Within transition-state theory on HSE06-D3(BJ)//r2SCAN+rVV10, the reaction N-H* + MoCl5 → N-MoCl4* + HCl at a full inhibitor layer of 2,2,6,6-tetramethyl-3,5-heptanedione (enol) (bound by Hthd + NH2* → C11H19O2* + NH3; 1.7 per nm²), less one molecule per cell, on a-Si3N4 with 4.3 NH2/nm² and 4.3 NH/nm² (at a gas pressure of 10 Pa, in a 1.16 nm² simulation cell) (remark: not checked against measurements; an unconfirmed saddle; its edge-sharing tetrahedra may be unusually reactive; one patch of a glass that a learned potential made; the reference layer relaxed to a lower form; the slab has a lower form; with estimated vibrations) is found to have a base-10 logarithm of the reverse rate coefficient in s⁻¹ at 400 °C of 9.9 and a log10 of the probability of reaction per gas-surface collision at 400 °C of 0.0.
O_i in a-In-Ga-Zn-O (In:Ga:Zn = 2:3:1) (site that forms a peroxide in charge state 0, with O–In bond lengths of 2.11 and 2.17 Å for one O and 2.12 and 2.12 Å for the other, EF at the CBM, referenced to ½O2) was studied in DD-PBE0 (remark: a learned potential made the glass; not checked against measurements, and a related check on crystals missed; one site in one model), where its formation energy at charge 0 equals 1.30 eV and its formation energy at charge -2 equals -2.19 eV.
an isolated pair of neutral Cs and Bi atoms (lowest electronic state found, head-on collision, by centre-of-mass energy) was studied in scalar-relativistic LDA (remark: not checked against measurements; lacks spin-orbit coupling, which matters here), where its closest-approach distance at 1 eV equals 2.410 Å, its closest-approach distance at 3 eV equals 2.236 Å, its closest-approach distance at 10 eV equals 1.971 Å, its closest-approach distance at 30 eV equals 1.684 Å and its closest-approach distance at 100 eV equals 1.350 Å.
An O atom (of a hydroxyl; neighbours Zn at 1.98 Å (which has 4 O), In at 2.13 Å (5 O); H at 0.970 Å; 0.97 Å from the defect) at an O vacancy holding two H (charge +2; as one H on metal and a hydroxyl; the missing O was bonded to 1 Ga and 3 Zn; nearest metals Ga at 1.8 Å, Zn at 2.1 Å, Zn at 2.3 Å, Zn at 2.8 Å and Zn at 3.3 Å) in amorphous In-Ga-Zn oxide (In:Ga:Zn = 1:3:6) was studied in HSE06 ΔSCF on r2SCAN geometries (remark: a learned potential made the glass; the structure isn't a minimum in HSE06; without the cell's charged background, about 0.2 eV higher per unit of positive charge), where its O 1s BE shift vs. mean O BE of the defect-free film equals 1.18 eV.
Within ωB97M-V/SMD//B3LYP-D4, the aqueous cleavage of the Ge-Si bond of Ge(OSiH3)(SiH3)2-SiH3 (a cluster model of SiGe under its native oxide) by water (direct pathway with no adduct intermediate, in pure water, 3 extra water molecules treated explicitly) (remark: this method missed its lab check) is found to have an electronic energy ΔE of the prereaction complex referenced to the free reactants of -28.4 kJ/mol, an electronic energy of the transition state relative to the separated reactants (Ge-O forms, Ge-Si breaks and H transfer) of 125.7 kJ/mol and an electronic energy of the product complex relative to the isolated reactants of -35.8 kJ/mol.
The reaction Ru(tmm)(CO)3 → Ru(tmm)(CO)2* + CO* (Ru(tmm)(CO)3 = tricarbonyl(trimethylenemethane)ruthenium) at a full inhibitor layer of acetylacetone (enol) (bound by Hacac → C5H7O2* + ½ H2; 2.5 per nm²) on bare (0001) face of ruthenium (at a gas pressure of 10 Pa, in a 1.57 nm² simulation cell) was studied in transition-state theory on r2SCAN+rVV10 (remark: not checked against measurements; from a constrained structure, not a true saddle; the inhibitors move aside, over an unknown barrier; the top may be a constrained point on the way into the layer; with estimated vibrations), where its log10(net TOF / s⁻¹) at 150 °C, without competing reactions equals -3.7, its log10(net TOF / s⁻¹) at 250 °C, without competing reactions equals -3.2 and its log10(net TOF / s⁻¹) at 350 °C, without competing reactions equals -2.8.
The C_Al-V_Al complex in sapphire (alumina) (charge -1, spin 1/2, about C1 symmetry, nucleus: O with 4 Al at 1.86 to 2.05 Å, 2.32 Å from the atom with the most spin) was studied in PBEsol on HSE06 geometries, where its isotropic ¹⁷O hyperfine constant A_iso equals -15.8 MHz, its anisotropic part b of the ¹⁷O hyperfine interaction (A∥ = a_iso + 2b) equals -19.0 MHz, its ¹⁷O quadrupole coupling constant equals 2.81 MHz and its spin-up minus spin-down electron count in the atom's Voronoi cell equals 0.116 electrons.
Acetylacetone (enol) adsorbed on AlN(0001) surface terminated by NH2 on three quarters of the top Al and by NH3 on the remaining quarter (simulation cell cross-section 1.00 nm²) was studied in transition-state theory on r2SCAN+rVV10 (remark: not checked against measurements; the polar slab has an unscreened field), where its Arrhenius activation energy of molecular desorption at 250 °C equals 0.52 eV, its log10 of the prefactor of molecular desorption in s⁻¹ at 250 °C equals 16.8, its common logarithm of k_des in s⁻¹ for the molecularly adsorbed species leaving intact at 150 °C equals 10.7, its common logarithm of k_des in s⁻¹ for the molecularly adsorbed species leaving intact at 250 °C equals 11.9 and its common logarithm of k_des in s⁻¹ for the molecularly adsorbed species leaving intact at 350 °C equals 12.6.